Calculated properties

Q: What does r²SCAN give for Cs7Au5H2 in Immm?
A: The electrons per atom (filled shells, Cs 5p) is 6.0, the band centre from the Fermi level (filled shells, Cs 5p) is -10.96 eV, the electrons per atom (filled shells, Au 5d) is 9.9, the band centre from the Fermi level (filled shells, Au 5d) is -4.30 eV, the electrons per atom (filled shells, H 1s) is 1.4 and the band centre from the Fermi level (filled shells, H 1s) is -5.94 eV.

Q: What does r²SCAN give for Ag5Te4 in P-1?
A: The electrons per atom (filled shells, Ag 4d) is 9.9, the band centre from the Fermi level (filled shells, Ag 4d) is -4.50 eV, the electrons per atom (filled shells, Te 5s) is 1.9, the band centre from the Fermi level (filled shells, Te 5s) is -11.45 eV, the electrons per atom (filled shells, Te 5p) is 4.5 and the band centre from the Fermi level (filled shells, Te 5p) is -3.03 eV.

Q: What does r²SCAN give for La2Ir3Sn in R-3m?
A: The electrons per atom (filled shells, Sn 5s) is 1.2, the band centre from the Fermi level (filled shells, Sn 5s) is -8.61 eV, the electrons per atom (filled shells, Sn 5p) is 2.7 and the band centre from the Fermi level (filled shells, Sn 5p) is -3.80 eV.

Q: What does r2SCAN+U give for KVO(PO4) (potassium vanadyl phosphate) in P2_12_12_1?
A: The electrons per atom (filled shells, K 3p) is 6.0, the band centre from the valence band top (filled shells, K 3p) is -12.02 eV, the electrons per atom (filled shells, V 3d) is 3.0, the band centre from the valence band top (filled shells, V 3d) is -3.08 eV, the electrons per atom (filled shells, P 3p) is 1.0 and the band centre from the valence band top (filled shells, P 3p) is -6.46 eV.

Q: What does r2SCAN+U give for NaGaUCl6 in P-31c?
A: The electrons per atom (filled shells, Cl 3p) is 5.4 and the band centre from the valence band top (filled shells, Cl 3p) is -2.65 eV.

Task: estimate the r²SCAN result for Ti3PtAl2C in Fd-3m.
Answer: electrons per atom (filled shells, Ti 3d) 2.8, band centre from the Fermi level (filled shells, Ti 3d) -1.84 eV, electrons per atom (filled shells, Pt 5d) 9.0, band centre from the Fermi level (filled shells, Pt 5d) -4.45 eV, electrons per atom (filled shells, Al 3p) 2.5 and band centre from the Fermi level (filled shells, Al 3p) -3.27 eV

Task: estimate the r2SCAN+U+rVV10 result for Rb2TlMoCl6 in P2_1/m.
Answer: electrons per atom (filled shells, Rb 4p) 6.0, band centre from the valence band top (filled shells, Rb 4p) -9.41 eV, electrons per atom (filled shells, Tl 6s) 1.9, band centre from the valence band top (filled shells, Tl 6s) -3.31 eV, electrons per atom (filled shells, Tl 6p) 0.8 and electrons per atom (filled shells, Mo 4d) 4.5

Q: What does r²SCAN give for Sc6MnBi2 in P-62m?
A: The electrons per atom (filled shells, Bi 6p) is 4.1 and the band centre from the Fermi level (filled shells, Bi 6p) is -3.34 eV.

Q: What does r²SCAN give for Ta2CrPt9 in P4/mmm?
A: The electrons per atom (filled shells, Ta 5d) is 3.8, the band centre from the Fermi level (filled shells, Ta 5d) is -4.39 eV, the electrons per atom (filled shells, Cr 3d) is 4.9, the band centre from the Fermi level (filled shells, Cr 3d) is -1.62 eV, the electrons per atom (filled shells, Pt 5d) is 8.9 and the band centre from the Fermi level (filled shells, Pt 5d) is -4.05 eV.

Q: What does r²SCAN give for Ca3InN3 in Cmcm?
A: The electrons per atom (filled shells, In 5s) is 1.0, the band centre from the valence band top (filled shells, In 5s) is -6.08 eV, the electrons per atom (filled shells, In 5p) is 1.3, the band centre from the valence band top (filled shells, In 5p) is -2.41 eV, the electrons per atom (filled shells, N 2p) is 4.6 and the band centre from the valence band top (filled shells, N 2p) is -1.48 eV.

Q: What does r2SCAN+U give for AlVSbO6 in P42nm?
A: The electrons per atom (filled shells, Al 3p) is 0.6, the band centre from the valence band top (filled shells, Al 3p) is -4.54 eV, the electrons per atom (filled shells, V 3d) is 2.9, the band centre from the valence band top (filled shells, V 3d) is -2.82 eV, the electrons per atom (filled shells, Sb 5s) is 0.7 and the band centre from the valence band top (filled shells, Sb 5s) is -8.61 eV.

Task: estimate the r²SCAN result for LaTaNbGe2 in I-4m2.
Answer: electrons per atom (filled shells, La 5d) 2.1, band centre from the Fermi level (filled shells, La 5d) -2.63 eV, electrons per atom (filled shells, La 4f) 0.2, band centre from the Fermi level (filled shells, La 4f) -1.79 eV, electrons per atom (filled shells, Ta 5d) 4.0 and band centre from the Fermi level (filled shells, Ta 5d) -1.97 eV